Simulation summary

compound, symmetry, case, method, remark, result, experimental value
TiSnTaS6, R3, -, r2SCAN+D3(BJ), -, theoretical band gap Eg 0.00 eV, -
MgPbSSe, R3m, "(11-20) surface, 6.1 Å film", LDA, doubtful: it includes the strain energy of another functional's geometry, surface energy γ 0.78 J m⁻², -
rhombohedral Nb2LiNaO6, R3, "N_O (3-fold site), sublattice concentration 1/24", vdW-DF-cx, doubtful: it includes the strain energy of another functional's geometry, energy of substitution 4.98 eV, -
trigonal Sn2AgAu(10-10) surface, P-3m1, 7.4 Å thick, LDA, -, avg. NN distance rNN 2.733 Å; extent of the slab's atomic coordinates along the surface normal 5.695 Å; shortest interatomic distance d_min 2.726 Å, -
SiSn, P3m1, "(11-20) surface, 8.5 Å film, hydrogen-capped", PBE, -, film thickness t between the outermost non-hydrogen atom centers 6.990 Å; d_min (non-H atoms only) 2.389 Å, -
hexagonal Zn3Ag(11-20) surface, P-6m2, 5.7 Å thick, PBE, -, surface energy γ 0.76 J m⁻², -
cubic TaAg3Se4, P-43m, -, PBEsol, -, theoretical band gap Eg 1.45 eV, -
trigonal CuCo2, P-3m1, "Zn_Co, sublattice concentration 1/18", r2SCAN, -, mean density of states in a window of roughly ±0.4 eV centred on EF 0.666 states/eV per atom; degree of spin polarisation around EF -60.12 %; total spin magnetic moment of the cell 29.6 Bohr magnetons; largest single-site spin moment (m_max) 1.812 Bohr magnetons, -
trigonal AlTi3N4, P3m1, -, PBE, -, mean density of states in a window of roughly ±0.4 eV centred on EF 0.549 states/eV per atom, -
zinc silicate phase II, -, "neutral Zn_i, periodic cell with 28 atoms", AM05, -, theoretical largest energy gap near the Fermi level 1.673 eV; theoretical HOMO-LUMO gap 1.106 eV, "undoped Zn2SiO4 (willemite, R-3): band gap = 5.4 eV"
MoReWS6, -, 2D form, PBE, doubtful: the cell and its end members may not have kept one structure, ΔE_mix vs. isostructural 2D WMo2S6 and 2D WRe2S6 2.810 meV atom⁻¹, -
rhombohedral LiSbTe2, R-3m, "neutral V_Li, -1% biaxial strain in the (0001) plane of the ordered structure, 28-atom supercell, referenced to the pure elements", revPBE+D3(BJ), doubtful: it includes the strain energy of another functional's geometry, E_form 1.97 eV, -
zincblende niobium nitride(110) surface, -, 10.1 Å thick, MACE-MPA-0 (machine-learned potential), -, surface energy γ 0.89 J m⁻², -
beta-tin nitride(0001) surface, -, 8.6 Å thick, PBE, doubtful: it includes the strain energy of another functional's geometry, surface energy γ 1.53 J m⁻², -
boron phosphide, -, "slab cut parallel to the (10-10) plane, thickness ≈ 8 Å, Ga substituted for the outermost B", PBEsol, -, WF 4.46 eV, -
trigonal MoSeTe, P-3m1, -, LDA, -, theoretical largest energy gap near the Fermi level 0.408 eV; theoretical HOMO-LUMO gap 0.408 eV, -
tetragonal Al2Pd2La, P4/nmm, -, PBE, -, theoretical band gap Eg 0.00 eV, -
CuPt-type GaAs0.5Sb0.5(11-20) surface, -, 6.4 Å thick, PBE, -, theoretical lowest direct band-gap energy E_dir 0.499 eV, "bulk GaAs0.5Sb0.5 (alloy, F-43m): band gap = 0.81 eV"
C15 Mo2Zr, Fd-3m, -, r2SCAN, -, a-axis lattice constant 7.599 Å, a = 7.53 Å (MgCu2 type)
trigonal Co6MgSi4Ge2, P3m1, -, PET-OMat-S (machine-learned potential), doubtful: the cell and its end members may not have kept one structure, formation energy referenced to the P6/mmm phases of MgCo6Ge6 and MgCo6Si6 0.389 meV atom⁻¹, -
monoclinic SnGeBi4Se8, Cm, "2D form, 2-layer stack", LDA, "doubtful: the k-mesh, or the interpolation on it, may be too coarse", WF 5.83 eV, -
tetragonal ordered Ge2.5Si0.5N4, I-4, "neutral V_Ge (site 1 of 2), pure-element reservoirs, 28-atom supercell", LDA, doubtful: it includes the strain energy of another functional's geometry, E_form 8.74 eV, -
W2Mo2S5Se3, Cm, "sheet, 1 layer", PBE+D3(BJ), -, avg. NN distance rNN 2.434 Å; height difference Δz between the highest and lowest atoms 3.492 Å; a-axis lattice constant 3.205 Å; unit-cell parameter b 11.08 Å, -
alpha-platinum dioxide, P-3m1, "2D form, 2-layer stack", PBE+D3(BJ), -, cleaving energy 0.49 J m⁻², -
InGaSe2, P3m1, "sheet, 2 layers", LDA, -, cleaving energy 0.16 J m⁻², -
monoclinic MoTaO4(001) surface, P2_1/c, 9.9 Å thick, r2SCAN, "doubtful: the cells may differ in a second way, such as a distortion that only some of them made, so their differences needn't come from the stated change", electron affinity χ 5.21 eV, -
hexagonal ordered W0.4Mo0.6N, P-6m2, "neutral V_N (next to 6 Mo), pure-element reservoirs, 40-atom supercell", LAK, doubtful: it includes the strain energy of another functional's geometry, E_form -0.13 eV, -
InGa2AlO6, R3, -, PBEsol, -, cell volume per atom 10.2 A^3/atom, -
1T-SnSe2, P-3m1, "sheet, 2 layers", rev-vdW-DF2, -, ionization energy 6.14 eV, -
monoclinic Al4Ni3(001) surface, C2/m, 13.7 Å thick, r2SCAN, doubtful: it includes the strain energy of another functional's geometry, surface energy γ 1.55 J m⁻², -
cubic TiZrBa2O6, Fm-3m, "neutral V_Zr, pure-element reservoirs, 40-atom supercell", r2SCAN, -, E_form 16.56 eV, -
orthorhombic Ag2La, Imma, "Mg_Ag, sublattice concentration 1/16", PBEsol, -, mean density of states in a window of roughly ±0.4 eV centred on EF 0.793 states/eV per atom, -